The etch step (*O)2(*S)SiF + CH3F(g) → (*O)2SiF2 + *S(CH3) (CH3F breaking the Si-S back bond; S in place of one of the site's O neighbours) on (101) surface of α-cristobalite SiO2 with a single-silanol density of 4.9 nm⁻² (simulation box with 1.63 nm² in-plane area) was studied in transition-state theory on HSE06-D3(BJ)//r2SCAN+rVV10 with a ωB97M-V cluster correction (remark: r2SCAN+rVV10 missed its lab check on barriers), where its log10 of the rate of crossing the barrier in s⁻¹ (from the gas at 1 Torr, per free site, 25 °C) equals -28.2, its log10 of the rate of crossing the barrier in s⁻¹ (from the gas at 1 Torr, per free site, 250 °C) equals -15.4, its log10 of the rate of crossing the barrier in s⁻¹ (from the gas at 1 Torr, per free site, 600 °C) equals -8.4, its log10 of the rate constant of crossing the barrier in s⁻¹ (from the adsorbed state, 25 °C) equals -24.3, its log10 of the rate constant of crossing the barrier in s⁻¹ (from the adsorbed state, 250 °C) equals -9.3 and its log10 of the rate constant of crossing the barrier in s⁻¹ (from the adsorbed state, 600 °C) equals -1.2.

Within transition-state theory on HSE06-D3(BJ)//r2SCAN+rVV10 with a ωB97M-V cluster correction, the etch step H2O2(g) → H2O (near the surface, with no covalent bond to it) + O (on a further Si and a further H), with the surface's Si-H parted (the first reaction of H2O2 near the Si-Si back bond of (*Si)Si(OH)3; once the site has reacted with 2 H2O) on hydrogen-terminated silicon (111) with one Si-H bond per top-layer atom (simulation box with 1.15 nm² in-plane area) (remark: r2SCAN+rVV10 missed its lab check on barriers; another bond may react more easily) is found to have a log10 of the rate of crossing the barrier in s⁻¹ (from the gas at 1 Torr, per free site, 25 °C) of -13.7, a log10 of the rate of crossing the barrier in s⁻¹ (from the gas at 1 Torr, per free site, 250 °C) of -7.4, a log10 of the rate of crossing the barrier in s⁻¹ (from the gas at 1 Torr, per free site, 600 °C) of -3.9, a log10 of the rate constant of crossing the barrier in s⁻¹ (from the adsorbed state, 25 °C) of -10.9, a log10 of the rate constant of crossing the barrier in s⁻¹ (from the adsorbed state, 250 °C) of -1.0 and a log10 of the rate constant of crossing the barrier in s⁻¹ (from the adsorbed state, 600 °C) of 4.2.

Within transition-state theory on HSE06-D3(BJ)//r2SCAN+rVV10 with a ωB97M-V cluster correction, the etch step H2O2(g) → H2O (near the surface, with no covalent bond to it) + O (on the site's neighbour Si and a further Ge), with the surface's Si-Ge parted (the first reaction of H2O2 near the Si-Si back bond of (*Ge)(*GeH)(*Si)SiH) on H-covered Si0.5Ge0.5(100) surface (2×1, 1 H on each dimer atom) (at a site with one Si that starts bonded to Si at 2.36, Si at 2.36, Si at 2.39 and Ge at 2.41 Å, 1.22 nm² cell) (remark: r2SCAN+rVV10 missed its lab check on barriers; another bond may react more easily; one random arrangement of the alloy) is found to have a log10 of the rate of crossing the barrier in s⁻¹ (from the gas at 1 Torr, per free site, 25 °C) of -14.9, a log10 of the rate of crossing the barrier in s⁻¹ (from the gas at 1 Torr, per free site, 250 °C) of -7.3, a log10 of the rate of crossing the barrier in s⁻¹ (from the gas at 1 Torr, per free site, 600 °C) of -3.0, a log10 of the rate constant of crossing the barrier in s⁻¹ (from the adsorbed state, 25 °C) of -9.1, a log10 of the rate constant of crossing the barrier in s⁻¹ (from the adsorbed state, 250 °C) of 0.2 and a log10 of the rate constant of crossing the barrier in s⁻¹ (from the adsorbed state, 600 °C) of 5.2.

The etch step (*Ge)3GeCl + HF(g) → (*Ge)2GeClF + *GeH (HF breaking the Ge-Ge back bond) on chlorine-terminated germanium (111) with one Ge-Cl bond per top-layer atom (simulation box with 1.25 nm² in-plane area) was studied in transition-state theory on rev-vdW-DF2//r2SCAN+rVV10 (remark: r2SCAN+rVV10 missed its lab check on barriers), where its log10 of the rate of crossing the barrier in s⁻¹ (from the gas at 1 Torr, per free site, 25 °C) equals -32.2, its log10 of the rate of crossing the barrier in s⁻¹ (from the gas at 1 Torr, per free site, 250 °C) equals -17.3, its log10 of the rate of crossing the barrier in s⁻¹ (from the gas at 1 Torr, per free site, 600 °C) equals -9.3 and its log10 of the rate constant of crossing the barrier in s⁻¹ (from the adsorbed state, 25 °C) equals -25.5.

The etch step (*C)3Si(OH) + HF(g) → (*C)2SiF(OH) + *CH (HF breaking the Si-C back bond) on OH-terminated 4H-SiC(0001) (one OH per surface Si atom) (simulation box with 0.98 nm² in-plane area) was studied in transition-state theory on HSE06-D3(BJ)//r2SCAN+rVV10 (remark: r2SCAN+rVV10 missed its lab check on barriers; on the hexagonally stacked one of this polytype's two terraces), where its log10 of the rate of crossing the barrier in s⁻¹ (from the gas at 1 Torr, per free site, 25 °C) equals -49.2, its log10 of the rate of crossing the barrier in s⁻¹ (from the gas at 1 Torr, per free site, 250 °C) equals -27.1, its log10 of the rate of crossing the barrier in s⁻¹ (from the gas at 1 Torr, per free site, 600 °C) equals -15.3, its log10 of the rate constant of crossing the barrier in s⁻¹ (from the adsorbed state, 25 °C) equals -46.3, its log10 of the rate constant of crossing the barrier in s⁻¹ (from the adsorbed state, 250 °C) equals -21.1 and its log10 of the rate constant of crossing the barrier in s⁻¹ (from the adsorbed state, 600 °C) equals -7.6.